Calculated properties

gas-phase electron-impact dissociative ionization GaClI + e⁻ → Cl⁺ + GaI + 2e⁻ | CCSD(T)//ωB97X-D3(BJ) (remark: not checked against measurements) | thermochemical threshold Eth(0 K) 15.04 eV
the gas-phase dissociative electron attachment e⁻ + SnOF2 → SnF2 + O⁻ | CCSD(T)//ωB97X-D3(BJ) (remark: not checked against measurements) | thermochemical threshold Eth(0 K) 0.62 eV
Al⁺ + H2O + 2e⁻ product channel in the electron ionization of gas-phase Al(OH2) | CCSD(T)//ωB97X-D3(BJ) (remark: not checked against measurements; a structure keeps a stray imaginary mode; the neutral has a lower form) | thermochemical threshold Eth(0 K) 6.28 eV
gas-phase ion-pair formation e⁻ + SiF(NMe2)2 → Si(NMe2)2⁺ + F⁻ + e⁻ | PBE0-D3(BJ)//ωB97X-D3(BJ) (remark: not checked against measurements) | thermochemical threshold Eth(0 K) 8.79 eV
gas-phase DEA pathway of Mo(C2H4)(CO) with Mo(CO)⁻ as the ionic fragment and C2H4 as the neutral fragment | ωB97M-V//ωB97X-D3(BJ) (remark: not checked against measurements; a ground state's spin is unsure; spin-contaminated) | thermochemical threshold Eth(0 K) 0.64 eV
gas-phase dissociative electron attachment e⁻ + Ga(iPr) → Ga⁻ + iPr | CCSD(T)//ωB97X-D3(BJ) (remark: not checked against measurements; an atom's spin-orbit lowering may be too small) | thermochemical threshold Eth(0 K) 2.02 eV
gas-phase dissociative electron attachment e⁻ + Cu(OMe) → Cu⁻ + OCH3 | r2SCAN-D4//ωB97X-D3(BJ) (remark: not checked against measurements) | thermochemical threshold Eth(0 K) 1.21 eV
gas-phase dissociative ionization e⁻ + MoO2Cl2(OMe2) → MoO2Cl2⁺ + Me2O + 2 e⁻ | r2SCAN-D4//ωB97X-D3(BJ) (remark: not checked against measurements) | thermochemical threshold Eth(0 K) 11.81 eV
the gas-phase dissociative electron attachment e⁻ + BH3(NCMe) → BH2(NCMe) + H⁻, NCMe: acetonitrile | r2SCAN-D4//ωB97X-D3(BJ) (remark: not checked against measurements) | thermochemical threshold Eth(0 K) 2.29 eV
Si–I bond scission on electron attachment to gas-phase SiI giving Si⁻ and neutral I | ωB97M-V//ωB97X-D3(BJ) (remark: not checked against measurements) | thermochemical threshold Eth(0 K) 1.71 eV
gas-phase ion-pair formation e⁻ + Hnacnac → CH3NHCCHC(CH3)NCH3⁺ + CH3⁻ + e⁻, parent molecule: N,N'-dimethyl-2,4-pentanediimine (enamine) | ωB97M-V//ωB97X-D3(BJ) (remark: not checked against measurements) | thermochemical threshold Eth(0 K) 10.02 eV
I⁺ + Al + 2e⁻ channel in the electron ionization of gas-phase AlI | ωB97M-V//ωB97X-D3(BJ) (remark: not checked against measurements) | thermochemical threshold Eth(0 K) 14.02 eV